Formula & Case & Theory & Remark & Hf 4f7/2 BE shift vs. Hf coordinated by 4 N in a free TDMAH molecule [eV] \\
\hline
(-111)-oriented monoclinic HfO2 after surface hydroxylation (2.3 × 10¹⁴ terminal and 2.3 × 10¹⁴ bridging OH groups/cm²) & Hf atom (in C4H12HfN2; bonded to 2 N, and to 4 O of the surface) of the adsorbed product of the step O-H* + O-Hf(NMe2)3* → (O)2Hf(NMe2)2* + HNMe2 (earlier: Hf(NMe2)4 binds at O-H and loses NMe2 as HNMe2), adsorbed at an areal density of 0.76/nm² & HSE06 ΔSCF on r2SCAN+rVV10 geometries & not checked against measurements; the product may have lower forms; less sure for a transition metal in a compound & 0.12 \\